Calculated properties

Within r2SCAN+rVV10 with HSE06 band edges, Sn on Sb's site in Sb2Se3 [C2/m] (site 4i at 0.11 0 0.45, in the growth that favours it most) is found to have a formation energy (E<sub>F</sub> = E<sub>g</sub>/2) of 0.13 eV. Within r2SCAN, hexagonal LuCuO<sub>2</sub>(10-10) [P6<sub>3</sub>/mmc] (CuO<sub>2</sub> termination above 2 Lu, from the bulk band edges) is found to have an electron affinity χ of 2.40 eV. Within HSE06, an interstitial oxygen atom adjacent to an interstitial nitrogen atom in 4H-silicon carbide (remark: N_i–O_i can rearrange into a lower defect) is found to have a magnetic moment (q = +2) of 1 μ_B and a magnetic moment (q = -1) of 0 μ_B. F on O's site in Ba2InNbO6 [Fm-3m] was studied in r2SCAN with HSE06 band edges (remark: further charges may be stable), where its ZPL for capture of a valence-band hole (initial charge state 0) equals 4.16 eV, its reorganization energy for hole capture by the q = 0 defect equals 0.95 eV, its average phonon energy for hole capture in charge state 0 equals 79 meV, its lower-bound estimate of the Huang–Rhys parameter S for hole trapping in charge state 0 equals 12.0, its classical NMP hole-capture barrier (initial charge state 0) equals 2.70 eV and its emission peak energy for radiative hole capture in charge state 0 equals 3.21 eV. cubic Pd<sub>13</sub>Te<sub>3</sub> [Fd-3m] was studied in r2SCAN, where its calculated band-gap energy equals 0.00 eV. Within HSE06, calcium on the silver site in monoclinic CaAcAgTe<sub>3</sub> [P2<sub>1</sub>/m] is found to have a (1+/0) charge transition level above the VBM of 1.45 eV and a (1+/0) charge transition level below the CBM of 0.03 eV. A vacant silicon site in orthorhombic distrontium silicide was studied in DD-RSH-CAM (remark: further charges may be stable), where its (2+/1+) charge transition level above the VBM equals 0.61 eV and its (2+/1+) charge transition level below the CBM equals 0.15 eV. Interstitial W in Sc6WO12 [R-3] was studied in HSE06 (remark: further charges may be stable), where its (6+/5+) charge transition level above the VBM equals 2.30 eV, its (6+/5+) charge transition level below the CBM equals 2.36 eV, its (5+/4+) charge transition level above the VBM equals 2.49 eV, its (5+/4+) charge transition level below the CBM equals 2.17 eV, its (4+/3+) charge transition level above the VBM equals 2.93 eV and its (4+/3+) charge transition level below the CBM equals 1.73 eV. tetragonal Mg<sub>4</sub>MnTe<sub>4</sub>Se(110) [I-4] (a half-occupied layer of Te termination above Mn, from the bulk band edges) was studied in HSE06, where its ionisation energy equals 6.31 eV. rhombohedral MgAl<sub>10</sub>O<sub>16</sub>(11-20) [R3m] (a half-occupied layer of Al<sub>4</sub>O<sub>8</sub> termination above MgAl<sub>6</sub>O<sub>8</sub>, from the bulk band edges) was studied in r2SCAN, where its electron affinity χ equals 1.42 eV. Within r2SCAN+U, triclinic BaCoP<sub>2</sub>O<sub>7</sub> [P-1] is found to have a formation enthalpy of -2.64 eV per atom. tetragonal selenium dioxide(100) [P4<sub>2</sub>/mbc] (O termination above SeO<sub>2</sub>) was studied in r2SCAN+rVV10, where its calculated surface gap equals 3.90 eV. cubic Laves phase TaCr<sub>2</sub>(110) (TaCr termination above Cr) was studied in r2SCAN, where its work function equals 4.49 eV. A neutral vacant zinc site in cubic MgZn<sub>3</sub>S<sub>4</sub> [P-43m] (in the zinc-rich limit) was studied in r2SCAN, where its Δμ<sub>tot</sub> equals 0.0 μ_B. Within r2SCAN+rVV10 with HSE06 band edges, nitrogen substituting for selenium in monoclinic GeSeS [P2<sub>1</sub>/c] is found to have a number of unpaired electrons in the 0 charge state of 1 and a number of unpaired electrons in the -1 charge state of 0.00. Within r2SCAN+rVV10, rhombohedral RaGa<sub>2</sub>I<sub>6</sub> [R3] is found to have an E<sub>hull</sub> of 13 meV per atom, a cohesive energy per atom of 2.84 eV per atom, a volumetric mass density of 4.68 g/cm^3 and a SOC-corrected formation energy of -0.993 eV per atom. Antimony on the aluminum site in cubic Al<sub>4</sub>Sb<sub>3</sub>As [P-43m] was studied in HSE06 (remark: further charges may be stable), where its ZPL (e⁻ capture at q = +2) equals 0.89 eV, its relaxation energy E<sub>rel</sub> (electron capture, initial charge +2) equals 0.18 eV, its mean phonon energy ħω for electron capture at q = +2 equals 24 meV, its lower limit of the Huang-Rhys parameter for electron capture at q = +2 equals 7.7, its classical barrier for nonradiative electron capture in the +2 charge state equals 0.68 eV and its peak photon energy emitted if electron capture by the +2 charge state is radiative equals 0.71 eV. Within HSE06, the (01-12) surface of CdS [R3m] (ending in half a plane of Cd over S and S, from the bulk band edges) is found to have an ionisation energy of 6.76 eV. When CdS (P63mc) is measured, the ionisation energy is 7.21 eV. Within r2SCAN+rVV10, the (010) surface of K2SnCl6 [P21/c] (ending in Cl over Cl) is found to have an E<sub>surf</sub> of 0.20 J/m^2. A random solid solution of Ga<sub>0.633</sub>Al<sub>0.367</sub>N [P6<sub>3</sub>mc] was studied in r2SCAN, where its ΔE<sub>mix</sub> equals 3.8 meV per atom, its Ω (regular solution model) equals 0.033 eV per shared site, its volumetric mass density equals 5.13 g/cm^3 and its excess volume over the linear Vegard interpolation between end members equals 0.0 %. Within r2SCAN with HSE06 band edges, a selenium substitutional in diamond-cubic germanium [Fd-3m] (remark: further charges may be stable) is found to have a FWHM at room temperature of the luminescence from hole capture by a centre of charge 0 of 0.18 eV. Within r2SCAN+rVV10, the (011) surface of K3AsS4 [Pnma] (ending in S over KS) is found to have an E<sub>surf</sub> of 0.33 J/m^2. Within r2SCAN+rVV10, orthorhombic silicon diselenide(010) (Se termination above Si) is found to have a direction-averaged surface stress (tensile positive) of 0.1 N/m. Within r2SCAN, orthorhombic BeGeN<sub>2</sub>(100) [Pna2<sub>1</sub>] (BeGeN<sub>2</sub> termination above BeGeN<sub>2</sub>, from the bulk band edges) is found to have an ionisation energy of 6.20 eV. Within r2SCAN, trigonal Mg<sub>4</sub>Nb<sub>2</sub>O<sub>9</sub>(0001) [P-3c1] (Mg termination above 3 O) is found to have an E<sub>surf</sub> of 1.21 J/m^2. Within HSE06, orthorhombic lanthanum iodide(021) [Cmcm] (I termination above La, from the bulk band edges) is found to have an electron affinity χ of 4.00 eV. Chlorine substituting for sulfur in orthorhombic cesium tetrathioarsenate [Pnma] (multiplicity 4, Wyckoff letter c, fractional position 0.21, 0.25, 0.75) was studied in r2SCAN+rVV10 with HSE06 band edges, where its (1+/0) charge transition level above the VBM equals 1.48 eV, its (1+/0) charge transition level below the CBM equals 2.00 eV, its (0/1-) charge transition level above the VBM equals 2.02 eV and its (0/1-) charge transition level below the CBM equals 1.45 eV. monoclinic copper germanate [P2<sub>1</sub>/c] was studied in r2SCAN, where its nearest-neighbour Ge–O distance equals 1.78 Å and its nearest-neighbour Cu–O distance equals 1.87 Å. Within r2SCAN, the (001) surface of ZnTaO3 [P-1] (ending in O over TaO) is found to have an E<sub>surf</sub> of 0.83 J/m^2. Within r2SCAN, tetragonal Ag<sub>2</sub>CuPS<sub>4</sub> [I-4] is found to have an E<sub>hull</sub> of 7 meV per atom, a cohesive energy per atom of 3.40 eV per atom and a volumetric mass density of 4.57 g/cm^3. monoclinic BaAg<sub>2</sub>SnSe<sub>2</sub>S<sub>2</sub>(100) [C2] (Ag termination above SeS) was studied in r2SCAN+rVV10, where its direction-averaged surface stress (tensile positive) equals 0.8 N/m. Within r2SCAN+rVV10 with HSE06 band edges, a vacant oxygen site in monoclinic C<sub>10</sub>H<sub>8</sub>Dy<sub>2</sub>N<sub>4</sub>O<sub>14</sub>S [C2/c] (Wyckoff position 8f (0.24, 0.4, 0.68), chemical potentials set by the host's decomposition products) (remark: further charges may be stable) is found to have a formation energy (E<sub>F</sub> = E<sub>g</sub>/2) of 1.62 eV.